Simulation summary

YIn3 on ZnO(10-10) | r²SCAN | interface energy: -1.60 J/m²